First-principles data

- PbZrO3 (Pnma, no. 62): DFT (r2SCAN) electrons per atom (filled shells, O 2p) 4.9, band centre from the valence band top (filled shells, O 2p) -2.37 eV
- Ra2OsH6 (Fm-3m): DFT (r2SCAN) mean Bader basin volume (Ra) 30.6 Å³, mean Bader basin volume (Os) 19.4 Å³, mean Bader basin volume (H) 10.1 Å³
- Y2Zn (Pnma, no. 62): DFT (r2SCAN) wavelength (dip in reflectance) 460 nm, reflectance (dip in reflectance) 48 %
- ZrCu7In5 (Imm2, no. 44): DFT (r2SCAN) reflectance (450 nm) 58 %, reflectance (550 nm) 54 %, reflectance (633 nm) 58 %, reflectance (650 nm) 59 %